We ran r²SCAN+rVV10 on HgReO$_{3}$ [I4mm] and found that its net moment is 0.00 μB/atom.
When TcRu3 [P-6m2] is calculated with r2SCAN, the net moment is 0.00 μB/atom.
When CrGe$_{2}$O$_{6}$ [I4$_{1}$md] is calculated with r²SCAN+U (remark: the magnetic order is undecided), the net moment is 0.22 μB/atom.
We ran r2SCAN on Li2IrTeSe5 [Pmn21] and found that its net moment is 0.00 μB/atom.
When Zr$_{2}$Si$_{7}$ [C2/m] is calculated with r2SCAN, the net moment is 0.00 μB/atom.
When CaPd$_{5}$ [P6/mmm] is calculated with r2SCAN, the net moment is 0.00 μB/atom.
We ran r2SCAN on CaTi$_{2}$Te$_{5}$ [Cm] (remark: the magnetic order is undecided) and found that its net moment is 0.02 μB/atom.
We ran r2SCAN on TaFeAl$_{2}$ [R3m] (remark: the magnetic order is undecided) and found that its net moment is 0.00 μB/atom.
When NaCaNi$_{2}$Ti$_{8}$N$_{12}$ [C2/m] is calculated with r2SCAN (remark: the magnetic order is undecided), the net moment is 0.06 μB/atom.
When CaAgCoF6 [Cc] is calculated with r²SCAN+U, the net moment is 0.00 μB/atom.
When Mg$_{3}$B$_{2}$N$_{4}$ [P$\bar{6}$] is calculated with r2SCAN, the net moment is 0.00 μB/atom.
When CoPd$_{5}$Te [P4/mmm] is calculated with r2SCAN, the net moment is 0.00 μB/atom.
When orthorhombic CaZnUO5 [Pnma] is calculated with r2SCAN, the net moment is 0.00 μB/atom.
When TaNbMoAu [P4/nmm] is calculated with r2SCAN, the net moment is 0.00 μB/atom.
We ran r2SCAN on Sn2C [I41/amd] and found that its net moment is 0.00 μB/atom.
We ran r²SCAN+rVV10 on BeGa$_{2}$Te$_{2}$ [R$\bar{3}$m] and found that its net moment is 0.00 μB/atom.
We ran r2SCAN on BaCaPd$_{2}$O$_{5}$ [P2$_{1}$/m] and found that its net moment is 0.00 μB/atom.
When InMo$_{3}$N$_{5}$ [P$\bar{6}$2m] is calculated with r2SCAN, the net moment is 0.00 μB/atom.
When TiTa$_{3}$N$_{6}$ [P$\bar{6}$m2] is calculated with r2SCAN, the net moment is 0.00 μB/atom.
We ran r2SCAN on MgNi$_{10}$Fe$_{14}$O$_{32}$ [C2/m] and found that its net moment is 0.00 μB/atom.
We ran r2SCAN on Ag$_{2}$SiO$_{3}$ [Aem2] and found that its net moment is 0.00 μB/atom.
When Sn2MoTe5 [P3] is calculated with r²SCAN+rVV10, the net moment is 0.00 μB/atom.
When LaIn3O6 [Pmc21] is calculated with r2SCAN, the net moment is 0.00 μB/atom.
We ran r2SCAN on MnPd$_{4}$Ag [P4/mmm] and found that its net moment is 0.00 μB/atom.
We ran r²SCAN+rVV10 on NbMoMn$_{3}$P$_{5}$ [Pmma] and found that its net moment is 0.00 μB/atom.
We ran r2SCAN on Mg2ZrAu [P3] (remark: the magnetic order is undecided) and found that its net moment is 0.01 μB/atom.
When La2Mn4GeSiC2 [Amm2] is calculated with r2SCAN, the net moment is 0.02 μB/atom.
We ran r2SCAN on Sc$_{2}$CrFe$_{3}$ [P6$_{3}$/mmc] and found that its net moment is 0.47 μB/atom.
When Hf$_{3}$Ti$_{4}$Fe$_{16}$Sb [P$\bar{4}$3m] is calculated with r2SCAN, the net moment is 1.23 μB/atom.
We ran r2SCAN on CaCr$_{6}$Sn [I4/mmm] and found that its net moment is 0.10 μB/atom.
When AgGaSn$_{2}$Bi$_{4}$ [I4/mmm] is calculated with r²SCAN+rVV10, the net moment is 0.00 μB/atom.
When MnFe$_{11}$B$_{24}$ [Pm] is calculated with r2SCAN (remark: the magnetic order is undecided), the net moment is 0.02 μB/atom.